1. Ga3InAs2Sb2 (space group Pmm2): LDA+SOC shear modulus (Hill average) 30.90 GPa, Young's modulus (Hill average) 79.00 GPa, Poisson's ratio (Hill average) 0.278, Vickers hardness (empirical estimate) 4.666 GPa, longitudinal speed of sound in a polycrystal 4.203 km/s, transverse speed of sound in a polycrystal 2.329 km/s
2. RbCaSbI6 (space group P312), +1.5% biaxial strain in the (0001) plane, other dimensions held: DD-r²SCANH theoretical band gap 4.18 eV